DFT results

InGaSeTe (P6̄m2), -0.5% (0001) biaxial strain / PBE+D3(BJ) / min. optical phonon freq. at Γ (imag. as negative): 18.09 1/cm
InGa3Te4 (P3m1) / PET-MAD-S 1.6+D3(BJ) (machine-learned potential) / min. optical phonon freq. at Γ (imag. as negative): 12.18 1/cm
Hf₃S₄Se₂ (P3m1) / PET-MAD-S 1.6+D3(BJ) (machine-learned potential) / min. optical phonon freq. at Γ (imag. as negative): 12.39 1/cm
tin platinum selenide SnPtSe₄, two-dimensional crystal, +2.4% in-plane uniaxial strain perpendicular to the shortest lattice vector / PBE / min. optical phonon freq. at Γ (imag. as negative): 78.28 1/cm
InGaSSe (R3m), -1.6% (0001) biaxial strain / PBE+D3(BJ) / min. optical phonon freq. at Γ (imag. as negative): 47.52 1/cm
cerium ruthenium aluminum oxide Ce₂RuAlO₆ (I4/m) / MACE-MPA-0 (machine-learned potential) / min. optical phonon freq. at Γ (imag. as negative): -148.9 1/cm
Al2AsSb (P-4m2) / PBE+D4 / min. optical phonon freq. at Γ (imag. as negative): 75.46 1/cm
In3AlO6 (R3) / PBE+D3(BJ) / min. optical phonon freq. at Γ (imag. as negative): 128.0 1/cm